Compound  Space group  Case  Theory  Remark  Result
Al2ScYN4  P2/m  (001) biaxial strain, ε = -1.5%  optB88-vdW  -  E(ε) − E(0) 7.781 meV per atom; average in-plane normal stress (+ tensile, − compressive) -7.919 GPa
Zr2SrBaO6  Cmcm  ε_biax = +1.6% in the (001) plane, all other strains zero  rigid-ion Morse (force field)  -  E(ε) − E(0) 8.892 meV per atom; average in-plane normal stress (+ tensile, − compressive) 6.026 GPa
SnSiO4  Cmmm  -1% uniaxial strain along [001]  rigid-ion Morse (force field)  -  E(ε) − E(0) 0.982 meV per atom; σ (uniaxial, tension positive) -3.150 GPa
InSc2N3  Immm  ε_biax = +2.4% in the (001) plane, all other strains zero  DFT-PBEsol  -  E(ε) − E(0) 18.98 meV per atom; average in-plane normal stress (+ tensile, − compressive) 10.60 GPa
AlGa3P4  R3m  under +2.25% shear between [1-100] and [11-20]  PET-OMat-S (machine-learned potential)  -  E(ε) − E(0) 1.686 meV per atom; shear stress τ 1.166 GPa
Al3NSb2  P3m1  (0001) biaxial strain, ε = -3.6%  PBEsol+D3(BJ)  doubtful: it includes the strain energy of another functional's geometry  E(ε) − E(0) -12.59 meV per atom
PtO2  -  ultrathin sheet, in-plane ε_xx = ε_yy = -0.8%  MACE-MPA-0+D3(BJ) (machine-learned potential)  -  E(ε) − E(0) 2.078 meV per atom; average in-plane stress (tensile positive) -1.478 N/m
Al3GaP3As  R3m  uniaxial strain ε = +2% along [0001]  GFN1-xTB (tight binding)  -  E(ε) − E(0) 3.096 meV per atom; σ (uniaxial, tension positive) 2.263 GPa